Simulation summary

We ran DFT (r2SCAN) on RuAl [Pm-3m] (in shear on (123) along [11-1], other stresses relaxed) (remark: run without spin, though a magnetic state lies lower at the highest stress; past the first instability in r2SCAN) and found that its minimum Ru–Al distance at maximum stress among atoms that are neighbors in the unstrained crystal is 2.52 Å, its max. Ru-Al interatomic distance at max. stress (zero-strain neighbor list) is 2.94 Å, its shortest Ru–Ru bond length at peak stress among bonds present in the unstrained crystal is 2.77 Å, its maximum Ru-Ru distance at maximum stress among pairs that are neighbors at zero strain is 3.30 Å, its shortest Al–Al bond length at peak stress among bonds present in the unstrained crystal is 2.77 Å and its maximum Al-Al distance at maximum stress among pairs that are neighbors at zero strain is 3.30 Å.
We ran DFT (r2SCAN) on Ru substituting for Al at the (101)[010] symmetric tilt grain boundary in θ-CuAl₂ (number of solute atoms per unit GB area = 4.34 nm⁻²) (remark: a lower structure of the clean boundary exists) and found that its nearest-neighbor Ru-Al distance (shortest) is 2.45 Å, its nearest-neighbor Ru-Cu distance (shortest) is 2.57 Å, its Bader charge q_B of the Ru impurity is -2.80 e and its extra boundary-normal displacement of the grains compared with the clean boundary (positive = expansion) is 0.17 Å.